Relaxed structures from a DFT study of CH3NCH2 adsorbed on Co/Si-terminated CoSi2(110)

They can include metastable forms and reference structures, such as a clean host or a free molecule. Learned potentials proposed many of the starting structures, and made any amorphous part.

A slab (C2Co30H5NSi60), relaxed in rev-vdW-DF2 with the first 54 atoms held:
98
Lattice="11.3475 0 0 -3.7825 10.6985 0 0 0 25" pbc="T T F"
Co 0 0 6
Si 6.935 0.446 6
Si 9.456 1.337 6
Co 5.043 1.783 6
Si 0.63 2.229 6
Si 3.152 3.12 6
Co -1.261 3.566 6
Si 5.674 4.012 6
Si 8.195 4.904 6
Co 3.783 5.349 6
Si -0.63 5.795 6
Si 1.891 6.687 6
Co -2.522 7.132 6
Si 4.413 7.578 6
Si 6.935 8.47 6
Co 2.522 8.915 6
Si -1.891 9.361 6
Si 0.63 10.253 6
Si 1.261 0.446 7.891
Co 8.195 0.892 7.891
Si 3.783 1.337 7.891
Si 6.304 2.229 7.891
Co 1.891 2.675 7.891
Si 8.826 3.12 7.891
Si 0 4.012 7.891
Co 6.935 4.458 7.891
Si 2.522 4.904 7.891
Si 5.043 5.795 7.891
Co 0.63 6.241 7.891
Si 7.565 6.687 7.891
Si -1.261 7.578 7.891
Co 5.674 8.024 7.891
Si 1.261 8.47 7.891
Si 3.782 9.361 7.891
Co -0.63 9.807 7.891
Si 6.304 10.253 7.891
Co 0 0 9.783
Si 6.935 0.446 9.783
Si 9.456 1.337 9.783
Co 5.043 1.783 9.783
Si 0.63 2.229 9.783
Si 3.152 3.12 9.783
Co -1.261 3.566 9.783
Si 5.674 4.012 9.783
Si 8.195 4.904 9.783
Co 3.783 5.349 9.783
Si -0.63 5.795 9.783
Si 1.891 6.687 9.783
Co -2.522 7.132 9.783
Si 4.413 7.578 9.783
Si 6.935 8.47 9.783
Co 2.522 8.915 9.783
Si -1.891 9.361 9.783
Si 0.63 10.253 9.783
Co 8.232 0.935 11.595
Co 6.905 4.418 11.593
Co 0.687 6.261 11.618
Co -0.678 9.786 11.62
Si 1.269 0.45 11.654
Si 3.785 1.298 11.69
Si 6.296 2.188 11.705
Co 1.895 2.679 11.689
Si 8.838 3.163 11.707
Si 0.002 4.056 11.684
Si 2.53 4.906 11.672
Si 5.046 5.784 11.693
Si 7.555 6.637 11.711
Si -1.238 7.546 11.673
Si 1.249 8.502 11.679
Si 3.785 9.421 11.699
Si 6.305 10.255 11.706
Co 5.661 8.021 11.777
Co 0.059 0.062 13.486
Si 0.518 2.329 13.531
Si 3.262 3.037 13.536
Si 5.661 3.919 13.549
Co 3.756 5.296 13.499
Co -2.373 6.883 13.518
Si 7.104 8.415 13.545
Co 2.391 9.148 13.525
Si 7.165 0.541 13.59
Si 9.484 1.429 13.552
Co 5.086 1.579 13.578
Co -1.3 3.79 13.573
Si 7.959 4.805 13.604
Si 1.919 6.804 13.588
Si 4.262 7.647 13.553
Si -1.908 9.23 13.599
Si 0.349 10.174 13.646
Si -0.323 5.88 13.661
N 4.935 7.773 15.156
C 6.322 8.17 15.289
H 6.406 9.131 15.841
H 6.906 7.419 15.86
H 3.163 7.357 16.222
C 4.197 7.677 16.409
H 4.174 8.654 16.924
H 4.678 6.944 17.08

A slab (C2Co30H5NSi60), relaxed in rev-vdW-DF2 with the first 54 atoms held:
98
Lattice="11.3475 0 0 -3.7825 10.6985 0 0 0 25" pbc="T T F"
Co 0 0 6
Si 6.935 0.446 6
Si 9.456 1.337 6
Co 5.043 1.783 6
Si 0.63 2.229 6
Si 3.152 3.12 6
Co -1.261 3.566 6
Si 5.674 4.012 6
Si 8.195 4.904 6
Co 3.783 5.349 6
Si -0.63 5.795 6
Si 1.891 6.687 6
Co -2.522 7.132 6
Si 4.413 7.578 6
Si 6.935 8.47 6
Co 2.522 8.915 6
Si -1.891 9.361 6
Si 0.63 10.253 6
Si 1.261 0.446 7.891
Co 8.195 0.892 7.891
Si 3.783 1.337 7.891
Si 6.304 2.229 7.891
Co 1.891 2.675 7.891
Si 8.826 3.12 7.891
Si 0 4.012 7.891
Co 6.935 4.458 7.891
Si 2.522 4.904 7.891
Si 5.043 5.795 7.891
Co 0.63 6.241 7.891
Si 7.565 6.687 7.891
Si -1.261 7.578 7.891
Co 5.674 8.024 7.891
Si 1.261 8.47 7.891
Si 3.782 9.361 7.891
Co -0.63 9.807 7.891
Si 6.304 10.253 7.891
Co 0 0 9.783
Si 6.935 0.446 9.783
Si 9.456 1.337 9.783
Co 5.043 1.783 9.783
Si 0.63 2.229 9.783
Si 3.152 3.12 9.783
Co -1.261 3.566 9.783
Si 5.674 4.012 9.783
Si 8.195 4.904 9.783
Co 3.783 5.349 9.783
Si -0.63 5.795 9.783
Si 1.891 6.687 9.783
Co -2.522 7.132 9.783
Si 4.413 7.578 9.783
Si 6.935 8.47 9.783
Co 2.522 8.915 9.783
Si -1.891 9.361 9.783
Si 0.63 10.253 9.783
Co 8.211 0.9 11.595
Co 6.92 4.466 11.621
Co 5.661 8.002 11.603
Si 1.235 0.432 11.689
Si 3.802 1.308 11.659
Si 6.309 2.231 11.684
Co 1.897 2.687 11.736
Si 8.81 3.127 11.685
Si -0.028 4.013 11.695
Si 2.543 4.92 11.697
Si 5.015 5.78 11.736
Si 7.56 6.688 11.689
Si -1.277 7.567 11.697
Si 1.251 8.514 11.651
Si 3.793 9.374 11.665
Co -0.655 9.807 11.662
Si 6.297 10.231 11.683
Co 0.665 6.24 11.768
Si 0.47 2.143 13.423
Si 6.976 0.464 13.518
Co 5.065 1.783 13.54
Si 3.289 3.114 13.45
Si -0.753 5.764 13.491
Si 4.453 7.618 13.538
Co 2.542 8.945 13.508
Si -1.935 9.348 13.498
Si 0.686 10.268 13.51
Si 9.363 1.292 13.576
Co 10.027 3.548 13.565
Si 5.726 4.024 13.576
Si 8.112 4.891 13.564
Si 1.871 6.835 13.596
Co 8.778 7.134 13.569
Si 6.827 8.413 13.574
Co 7.514 10.648 13.562
Co 3.784 5.337 13.688
H 1.439 4.051 14.774
C 2.443 4.436 15.043
N 2.481 5.863 15.048
H 2.819 3.996 15.976
H 3.075 7.571 16.13
C 2.837 6.516 16.319
H 3.713 6.02 16.763
H 1.981 6.458 17.009

A slab (C2Co30H5NSi60), relaxed in rev-vdW-DF2 with the first 54 atoms held:
98
Lattice="11.3475 0 0 -3.7825 10.6985 0 0 0 25" pbc="T T F"
Co 0 0 6
Si 6.935 0.446 6
Si 9.456 1.337 6
Co 5.043 1.783 6
Si 0.63 2.229 6
Si 3.152 3.12 6
Co -1.261 3.566 6
Si 5.674 4.012 6
Si 8.195 4.904 6
Co 3.783 5.349 6
Si -0.63 5.795 6
Si 1.891 6.687 6
Co -2.522 7.132 6
Si 4.413 7.578 6
Si 6.935 8.47 6
Co 2.522 8.915 6
Si -1.891 9.361 6
Si 0.63 10.253 6
Si 1.261 0.446 7.891
Co 8.195 0.892 7.891
Si 3.783 1.337 7.891
Si 6.304 2.229 7.891
Co 1.891 2.675 7.891
Si 8.826 3.12 7.891
Si 0 4.012 7.891
Co 6.935 4.458 7.891
Si 2.522 4.904 7.891
Si 5.043 5.795 7.891
Co 0.63 6.241 7.891
Si 7.565 6.687 7.891
Si -1.261 7.578 7.891
Co 5.674 8.024 7.891
Si 1.261 8.47 7.891
Si 3.782 9.361 7.891
Co -0.63 9.807 7.891
Si 6.304 10.253 7.891
Co 0 0 9.783
Si 6.935 0.446 9.783
Si 9.456 1.337 9.783
Co 5.043 1.783 9.783
Si 0.63 2.229 9.783
Si 3.152 3.12 9.783
Co -1.261 3.566 9.783
Si 5.674 4.012 9.783
Si 8.195 4.904 9.783
Co 3.783 5.349 9.783
Si -0.63 5.795 9.783
Si 1.891 6.687 9.783
Co -2.522 7.132 9.783
Si 4.413 7.578 9.783
Si 6.935 8.47 9.783
Co 2.522 8.915 9.783
Si -1.891 9.361 9.783
Si 0.63 10.253 9.783
Co 1.835 2.655 11.618
Co 6.964 4.498 11.593
Co 5.637 7.981 11.595
Co -0.583 9.829 11.621
Si 1.273 0.414 11.679
Si 3.76 1.37 11.673
Si 6.314 2.279 11.711
Si 8.823 3.131 11.693
Si -0.008 4.01 11.672
Si 2.52 4.86 11.685
Si 5.032 5.753 11.707
Co 0.628 6.237 11.688
Si 7.574 6.728 11.705
Si -1.263 7.618 11.69
Si 1.253 8.466 11.655
Si 3.782 9.359 11.706
Si 6.301 10.193 11.699
Co 8.208 0.895 11.777
Si 6.765 0.501 13.545
Co 4.895 2.033 13.518
Co -1.234 3.62 13.498
Si 8.209 4.996 13.548
Si -0.739 5.878 13.535
Si 2.004 6.587 13.531
Co 2.463 8.853 13.487
Co -3.652 10.468 13.525
Si 9.606 1.27 13.555
Si 0.602 2.111 13.588
Si 5.91 4.111 13.604
Co 3.822 5.125 13.573
Co -2.564 7.335 13.578
Si 4.386 7.487 13.552
Si 6.706 8.375 13.589
Si -1.612 9.44 13.645
Si 0.647 10.384 13.598
Si 2.845 3.036 13.662
N 8.932 1.147 15.157
C 7.546 0.745 15.29
H 3.681 10.48 15.84
H 6.96 1.494 15.861
H 10.698 1.579 16.228
C 9.665 1.254 16.413
H 9.691 0.28 16.933
H 9.178 1.989 17.077

A slab (C2Co30H5NSi60), relaxed in rev-vdW-DF2 with the first 54 atoms held:
98
Lattice="11.3475 0 0 -3.7825 10.6985 0 0 0 25" pbc="T T F"
Co 0 0 6
Si 6.935 0.446 6
Si 9.456 1.337 6
Co 5.043 1.783 6
Si 0.63 2.229 6
Si 3.152 3.12 6
Co -1.261 3.566 6
Si 5.674 4.012 6
Si 8.195 4.904 6
Co 3.783 5.349 6
Si -0.63 5.795 6
Si 1.891 6.687 6
Co -2.522 7.132 6
Si 4.413 7.578 6
Si 6.935 8.47 6
Co 2.522 8.915 6
Si -1.891 9.361 6
Si 0.63 10.253 6
Si 1.261 0.446 7.891
Co 8.195 0.892 7.891
Si 3.783 1.337 7.891
Si 6.304 2.229 7.891
Co 1.891 2.675 7.891
Si 8.826 3.12 7.891
Si 0 4.012 7.891
Co 6.935 4.458 7.891
Si 2.522 4.904 7.891
Si 5.043 5.795 7.891
Co 0.63 6.241 7.891
Si 7.565 6.687 7.891
Si -1.261 7.578 7.891
Co 5.674 8.024 7.891
Si 1.261 8.47 7.891
Si 3.782 9.361 7.891
Co -0.63 9.807 7.891
Si 6.304 10.253 7.891
Co 0 0 9.783
Si 6.935 0.446 9.783
Si 9.456 1.337 9.783
Co 5.043 1.783 9.783
Si 0.63 2.229 9.783
Si 3.152 3.12 9.783
Co -1.261 3.566 9.783
Si 5.674 4.012 9.783
Si 8.195 4.904 9.783
Co 3.783 5.349 9.783
Si -0.63 5.795 9.783
Si 1.891 6.687 9.783
Co -2.522 7.132 9.783
Si 4.413 7.578 9.783
Si 6.935 8.47 9.783
Co 2.522 8.915 9.783
Si -1.891 9.361 9.783
Si 0.63 10.253 9.783
Co 1.912 2.664 11.613
Co 0.628 6.256 11.611
Co -0.637 9.804 11.613
Si 1.25 0.451 11.69
Co 8.19 0.906 11.722
Si 3.78 1.32 11.686
Si 6.271 2.228 11.695
Si 8.9 3.128 11.741
Si 0.041 4.02 11.653
Si 2.52 4.908 11.685
Si 5.046 5.781 11.694
Si 7.554 6.711 11.665
Si -1.27 7.583 11.68
Co 5.658 8.024 11.66
Si 1.254 8.474 11.683
Si 3.765 9.349 11.679
Si 6.301 10.243 11.669
Co 6.982 4.437 11.753
Si 6.779 0.373 13.399
Co 11.305 0.04 13.532
Si 0.665 2.257 13.546
Si 3.084 3.108 13.55
Si 5.569 3.97 13.489
Si -0.578 5.9 13.548
Co 8.818 7.122 13.534
Si 4.369 7.57 13.497
Si 6.972 8.499 13.54
Si -1.925 9.373 13.512
Si 9.434 1.391 13.605
Co 4.975 1.753 13.57
Co -1.076 3.669 13.59
Si 8.214 4.933 13.61
Co 3.752 5.346 13.555
Si 1.834 6.655 13.551
Co 2.476 8.89 13.563
Si 0.528 10.21 13.573
N 8.846 3.836 14.97
C 8.587 2.382 15.108
H 7.498 2.183 15.169
H 9.047 2.035 16.048
H 9.285 5.56 16.124
C 9.08 4.492 16.273
H -1.404 4.027 16.773
H 8.185 4.386 16.91

A slab (C2Co30H5NSi60), relaxed in rev-vdW-DF2 with the first 54 atoms held:
98
Lattice="11.3475 0 0 -3.7825 10.6985 0 0 0 25" pbc="T T F"
Co 0 0 6
Si 6.935 0.446 6
Si 9.456 1.337 6
Co 5.043 1.783 6
Si 0.63 2.229 6
Si 3.152 3.12 6
Co -1.261 3.566 6
Si 5.674 4.012 6
Si 8.195 4.904 6
Co 3.783 5.349 6
Si -0.63 5.795 6
Si 1.891 6.687 6
Co -2.522 7.132 6
Si 4.413 7.578 6
Si 6.935 8.47 6
Co 2.522 8.915 6
Si -1.891 9.361 6
Si 0.63 10.253 6
Si 1.261 0.446 7.891
Co 8.195 0.892 7.891
Si 3.783 1.337 7.891
Si 6.304 2.229 7.891
Co 1.891 2.675 7.891
Si 8.826 3.12 7.891
Si 0 4.012 7.891
Co 6.935 4.458 7.891
Si 2.522 4.904 7.891
Si 5.043 5.795 7.891
Co 0.63 6.241 7.891
Si 7.565 6.687 7.891
Si -1.261 7.578 7.891
Co 5.674 8.024 7.891
Si 1.261 8.47 7.891
Si 3.782 9.361 7.891
Co -0.63 9.807 7.891
Si 6.304 10.253 7.891
Co 0 0 9.783
Si 6.935 0.446 9.783
Si 9.456 1.337 9.783
Co 5.043 1.783 9.783
Si 0.63 2.229 9.783
Si 3.152 3.12 9.783
Co -1.261 3.566 9.783
Si 5.674 4.012 9.783
Si 8.195 4.904 9.783
Co 3.783 5.349 9.783
Si -0.63 5.795 9.783
Si 1.891 6.687 9.783
Co -2.522 7.132 9.783
Si 4.413 7.578 9.783
Si 6.935 8.47 9.783
Co 2.522 8.915 9.783
Si -1.891 9.361 9.783
Si 0.63 10.253 9.783
Co 1.85 2.692 11.643
Co 0.615 6.229 11.645
Co 5.656 8.01 11.632
Co -0.605 9.806 11.601
Si 1.288 0.447 11.666
Co 8.219 0.896 11.68
Si 3.769 1.352 11.686
Si 6.297 2.221 11.706
Si 8.814 3.122 11.67
Co 6.934 4.457 11.669
Si 2.518 4.911 11.698
Si 5.016 5.793 11.705
Si 7.565 6.717 11.673
Si -1.268 7.583 11.698
Si 1.276 8.467 11.702
Si 3.775 9.37 11.713
Si 6.331 10.205 11.668
Si -0.062 3.997 11.753
Si 9.601 1.232 13.454
Si 5.61 4.019 13.512
Si 8.19 5.01 13.468
Si -0.635 5.762 13.544
Si 6.894 8.459 13.541
Co -3.676 10.637 13.511
Si 6.951 0.526 13.591
Co 4.994 1.795 13.553
Si 0.636 2.216 13.596
Si 3.085 3.13 13.555
Co 3.749 5.369 13.578
Si 1.845 6.697 13.55
Co -2.53 7.172 13.573
Si 4.416 7.609 13.554
Co 2.511 8.945 13.569
Si -1.753 9.375 13.56
Si 0.594 10.247 13.575
Co 9.899 3.505 13.668
N 8.379 1.088 14.837
C 8.619 2.571 15.047
H 7.643 3.064 15.186
H 4.649 9.909 15.8
H 9.225 2.69 15.959
C 8.532 0.275 16.057
H 9.526 0.444 16.499
H 7.75 0.553 16.781
